formula & theory & remark & result \\
\hline
single Pt atom adsorbed at an A-type, square-microfaceted step of Pd(111) & r2SCAN+rVV10 & this method missed its lab check on barriers; the adatom is metastable, as it's lower once it enters or rearranges the surface; the slab's magnetism may be an artefact & migration barrier on the upper terrace, by hopping 0.154 eV; barrier to adatom hopping along the ascending step edge, on the lower terrace side 0.595 eV; activation energy for hopping down over the step edge, starting at the upper edge 0.733 eV; ΔE$_{ES}$ for the hopping mechanism, E$_{TS}$(descent) − E$_{TS}$(terrace) 0.594 eV; step-descent barrier by exchange, from the upper step edge 0.168 eV; ES barrier for descent by exchange, E$_{saddle}$(step) − E$_{saddle}$(terrace) 0.030 eV \\
single Pt atom adsorbed at an A-type, square-microfaceted step of Hf(0001) & RPBE & the same calculation in r2SCAN+rVV10 missed its lab check on barriers; the slab's magnetism may be an artefact & migration barrier on the upper terrace, by hopping 0.415 eV; activation energy for hopping down over the step edge, starting at the upper edge 1.137 eV; ΔE$_{ES}$ for the hopping mechanism, E$_{TS}$(descent) − E$_{TS}$(terrace) 0.827 eV; step-descent barrier by exchange, from the upper step edge 1.010 eV; ES barrier for descent by exchange, E$_{saddle}$(step) − E$_{saddle}$(terrace) 0.700 eV \\
a single Ru adatom at an A step (with a square microfacet), with Ta in every third site of its edge, of Ru(0001) & r2SCAN+rVV10 & this method missed its lab check on barriers; the slab's magnetism may be an artefact; the added element's arrangement is assumed & migration barrier on the upper terrace, by hopping 0.487 eV; activation energy for hopping down over the step edge, starting at the upper edge 1.029 eV; ΔE$_{ES}$ for the hopping mechanism, E$_{TS}$(descent) − E$_{TS}$(terrace) 0.436 eV \\
a single Co adatom at a B step (with a triangular microfacet) of Zn(0001) & r2SCAN+rVV10 & this method missed its lab check on barriers; the adatom is metastable, as it's lower once it enters or rearranges the surface; probably depends on the cell's size & migration barrier on the upper terrace, by hopping 0.189 eV \\
single Mg atom adsorbed at the B step edge (triangular microfacet) of Ir(111) & RPBE & the same calculation in r2SCAN+rVV10 missed its lab check on barriers & migration barrier on the upper terrace, by hopping 0.120 eV; barrier to adatom hopping along the ascending step edge, on the lower terrace side 0.257 eV; activation energy for hopping down over the step edge, starting at the upper edge 0.355 eV; ΔE$_{ES}$ for the hopping mechanism, E$_{TS}$(descent) − E$_{TS}$(terrace) 0.280 eV \\
single Bi atom adsorbed at the B step edge (triangular microfacet) of Au(111) & RPBE & the same calculation in r2SCAN+rVV10 missed its lab check on barriers & migration barrier on the upper terrace, by hopping 0.086 eV; barrier to adatom hopping along the ascending step edge, on the lower terrace side 0.352 eV; activation energy for hopping down over the step edge, starting at the upper edge 0.576 eV; ΔE$_{ES}$ for the hopping mechanism, E$_{TS}$(descent) − E$_{TS}$(terrace) 0.337 eV; step-descent barrier by exchange, from the upper step edge 0.186 eV; ES barrier for descent by exchange, E$_{saddle}$(step) − E$_{saddle}$(terrace) -0.053 eV \\
single Zr adatom at a densely packed step edge of W(110) & RPBE & the same calculation in r2SCAN+rVV10 missed its lab check on barriers & migration barrier on the upper terrace, by hopping 0.436 eV; barrier to adatom hopping along the ascending step edge, on the lower terrace side 0.564 eV; activation energy for hopping down over the step edge, starting at the upper edge 1.625 eV; ΔE$_{ES}$ for the hopping mechanism, E$_{TS}$(descent) − E$_{TS}$(terrace) 1.597 eV; step-descent barrier by exchange, from the upper step edge 1.612 eV; ES barrier for descent by exchange, E$_{saddle}$(step) − E$_{saddle}$(terrace) 1.584 eV \\
single Rh atom adsorbed at an A-type, square-microfaceted step of Al(111) & r2SCAN+rVV10 & this method missed its lab check on barriers; the adatom is metastable, as it's lower once it enters or rearranges the surface; it may sink or react before it hops & migration barrier on the upper terrace, by hopping 0.161 eV; barrier to adatom hopping along the ascending step edge, on the lower terrace side 0.804 eV \\
a single Sb adatom at an A step (with a square microfacet) of Cu(111) & PBEsol & the same calculation in r2SCAN+rVV10 missed its lab check on barriers & migration barrier on the upper terrace, by hopping 0.050 eV; barrier to adatom hopping along the ascending step edge, on the lower terrace side 0.342 eV; activation energy for hopping down over the step edge, starting at the upper edge 0.666 eV; ΔE$_{ES}$ for the hopping mechanism, E$_{TS}$(descent) − E$_{TS}$(terrace) 0.513 eV; step-descent barrier by exchange, from the upper step edge 0.147 eV; ES barrier for descent by exchange, E$_{saddle}$(step) − E$_{saddle}$(terrace) -0.007 eV \\
a single In adatom at a B step (with a triangular microfacet) of Rh(111) & r2SCAN+rVV10 & this method missed its lab check on barriers; the slab's magnetism may be an artefact & migration barrier on the upper terrace, by hopping 0.085 eV; barrier to adatom hopping along the ascending step edge, on the lower terrace side 0.339 eV; activation energy for hopping down over the step edge, starting at the upper edge 0.379 eV; ΔE$_{ES}$ for the hopping mechanism, E$_{TS}$(descent) − E$_{TS}$(terrace) 0.369 eV; step-descent barrier by exchange, from the upper step edge 0.611 eV; ES barrier for descent by exchange, E$_{saddle}$(step) − E$_{saddle}$(terrace) 0.602 eV \\